Simulation summary

K7Pt4(CN)16·6H2O in P-1 by r2SCAN+rVV10 => ⟨V_Bader⟩(K) 20.6 Å3, ⟨V_Bader⟩(Pt) 16.4 Å3, ⟨V_Bader⟩(C) 9.8 Å3, ⟨V_Bader⟩(O) 20.0 Å3, ⟨V_Bader⟩(N) 21.7 Å3, ⟨V_Bader⟩(H) 2.2 Å3